DFT results

According to rev-vdW-DF2, the surface step Ru(acac)3* → Ru(acac)2* + acac* on a slab of Ru(0001) carrying 3.1 preadsorbed C$_2$H$_5$ per nm² (1.59 nm² cell, acac: acetylacetonate) (remark: this method missed its lab check on clean surfaces' barriers; a lower path may have been missed; only an estimate, as no saddle converged) has an activation energy (E$_a$) relative to the adsorbed reactant state of 1.42 eV.

At the rev-vdW-DF2 level, the reaction CH3OH* → CH3* + OH* on Ir(211) precovered with 1.8 CH2CHCH2 per nm² (1.09 nm² cell) (remark: this method missed its lab check on clean surfaces' barriers) shows an activation energy (E$_a$) relative to the adsorbed reactant state of 1.45 eV, an E$_a$ of the reverse step, with the products adsorbed apart as the reference of 2.54 eV, a saddle-point energy with respect to the gaseous reactant of 0.71 eV and a change in apparent activation energy relative to the clean surface, both measured from the gas phase of 0.15 eV.

At the r2SCAN+rVV10//rev-vdW-DF2 level, scission of surface-bound Al(C₂H₅)Cl₂ into surface-bound AlCl₂ and C₂H₅ on the Al/Ru termination of RuAl(110) (remark: the same calculation in rev-vdW-DF2 missed its lab check; the slab's lower magnetic state isn't used) shows an activation energy (E$_a$) relative to the adsorbed reactant state of 0.43 eV and a saddle-point energy with respect to the gaseous reactant of -2.26 eV.

According to RPBE//rev-vdW-DF2, the reaction Ni(EtCp)2* → Ni(EtCp)* + (EtCp)* on Al-terminated NiAl(100) (remark: DFT didn't follow the whole path) has an activation energy (E$_a$) relative to the adsorbed reactant state of 0.58 eV and a saddle-point energy with respect to the gaseous reactant of -0.09 eV.

According to optB88-vdW//rev-vdW-DF2, the reaction Rh(EtCp)(chd)* → Rh(cyclo[CH2CHCHCHCHCH])(EtCp)* + H* on Rh(111) precovered with 1.3 (EtCp) per nm² (1.57 nm² cell, chd: 1,3-cyclohexadiene) (remark: the same calculation in rev-vdW-DF2 missed its lab check on clean surfaces' barriers) has an activation energy (E$_a$) relative to the adsorbed reactant state of 0.74 eV and a change in apparent activation energy relative to the clean surface, both measured from the gas phase of 0.17 eV.

According to rev-vdW-DF2, CH$_3$CH(CH$_3$)OH* dissociation to CH$_3$CH(CH$_2$)OH* and H* on the PhEt-covered Mo(110) surface (1.7 PhEt/nm²) (1.75 nm² cell, PhEt: ethylbenzene) (remark: this method missed its lab check on clean surfaces' barriers; the search may have missed a lower arrangement of the layer) has an activation energy (E$_a$) relative to the adsorbed reactant state of 0.77 eV.

According to r2SCAN+rVV10//rev-vdW-DF2, the reaction Ni(tmeda)Cl2* → Ni(CH3N(CH3)CH2CHN(CH3)CH3)Cl2* + H* on Ni/Si-terminated NiSi(010) (axes b < a < c) (tmeda: tetramethylethylenediamine) (remark: the same calculation in rev-vdW-DF2 missed its lab check; the surface itself rearranges; may be bound too weakly, as this method favours another spin; the path may rise further; a lower path, on which other bonds change too, may exist; it probably has a faster way to split; only an estimate, as no saddle converged; further bonds break past the saddle) has an activation energy (E$_a$) relative to the adsorbed reactant state of 1.50 eV and a saddle-point energy with respect to the gaseous reactant of -1.08 eV.

According to rev-vdW-DF2, the dissociation of adsorbed CoH(PF$_3$)$_4$ into adsorbed Co(PF$_3$)$_4$ and H on Co/Si-terminated CoSi(100) at a preadsorbed Si coverage of 14.1 nm⁻² (supercell area of 1.56 nm²) (remark: this method missed its lab check on clean surfaces' barriers; the surface itself rearranges) has an activation energy (E$_a$) relative to the adsorbed reactant state of 0.22 eV and a saddle-point energy with respect to the gaseous reactant of -0.43 eV.

According to optB88-vdW//rev-vdW-DF2, the decomposition of adsorbed SiClN(C(CH$_3$)(NCH$_3$))(CH$_3$) to adsorbed N,N'-dimethylacetamidinate and adsorbed SiCl over the Co/Si-terminated (110) surface of CoSi$_2$ (Me-amd: N,N'-dimethylacetamidinate) (remark: the same calculation in rev-vdW-DF2 missed its lab check) has an activation energy (E$_a$) relative to the adsorbed reactant state of 0.48 eV.

At the rev-vdW-DF2 level, the reaction Cu(P(CH3)3)(acac)* → Cu(acac)* + P(CH3)3* on Al-terminated θ-CuAl2(001) precovered with 2.7 CH3CH(CH2)CH3 per nm² (1.83 nm² cell, acac: acetylacetonate) (remark: this method missed its lab check on clean surfaces' barriers; the surface itself rearranges; a bond is so stretched that an adsorbate may be little more than its pieces; the layer rearranges into a higher form than its reference, and a lower one may exist; an adsorbed state may be short-lived; it may split as it lands; the saddle has no imaginary mode on a rigid slab; the search may have missed a lower arrangement of the layer; further bonds break past the saddle) shows an activation energy (E$_a$) relative to the adsorbed reactant state of 0.92 eV.

At the rev-vdW-DF2 level, dissociation of adsorbed SiBr$_3$ into SiBr$_2$* and Br* on Si-terminated Mo$_5$Si$_3$(110) (remark: this method missed its lab check; further bonds break past the saddle) shows an activation energy (E$_a$) relative to the adsorbed reactant state of 0.14 eV.

At the RPBE//rev-vdW-DF2 level, the reaction Al(N(CH3)2)2(Me-amd)* → Al(N(CH3)2)(Me-amd)* + N(CH3)2* on Al/Cu-terminated η2-CuAl(001) (axes b < c < a) (Me-amd: N,N'-dimethylacetamidinate) (remark: the barrier may be too low, as DFT didn't follow the whole path) shows an activation energy (E$_a$) relative to the adsorbed reactant state of 0.88 eV and a saddle-point energy with respect to the gaseous reactant of 0.00 eV.

According to RPBE//rev-vdW-DF2, SiHF$_2$(ads) → SiF$_2$(ads) + H(ads) on the Pt(111) surface (remark: the saddle is mainly another motion than the bond's breaking) has an activation energy (E$_a$) relative to the adsorbed reactant state of 0.08 eV.

At the rev-vdW-DF2 level, the reaction AlH2(N(CH3)2)* → AlH(N(CH3)2)* + H* on Al-terminated D023-ZrAl3(110) (remark: this method missed its lab check) shows an activation energy (E$_a$) relative to the adsorbed reactant state of 0.27 eV and a saddle-point energy with respect to the gaseous reactant of -2.25 eV.

According to rev-vdW-DF2, Al(CH$_2$CHCH$_2$)I* dissociation to AlI* + CH$_2$CHCH$_2$* on Ni$_2$Al$_3$(10$\bar{1}$1)-Al (remark: this method missed its lab check) has an activation energy (E$_a$) relative to the adsorbed reactant state of 0.77 eV.

According to optB88-vdW//rev-vdW-DF2, CH$_3$CH$_2$CH$_2$C(ads) → CH$_3$CH$_2$CHC(ads) + H(ads) on C54-TiSi$_2$(131) (Si/Ti termination, a < b < c) (remark: the same calculation in rev-vdW-DF2 missed its lab check) has an activation energy (E$_a$) relative to the adsorbed reactant state of 0.77 eV.